We ran HISS on a substitutional zirconium impurity at the hafnium site (Zr_Hf) in monoclinic hafnium(IV) oxide (μ_tot(q = 0) = 0 μB, μ_tot(q = -1) = 1 μB) (remark: from an extrapolated curve; such barriers missed their lab check, and real ones can be far lower) and found that its Marcus barrier height for electron trapping at the defect with charge 0 is 0.11 eV.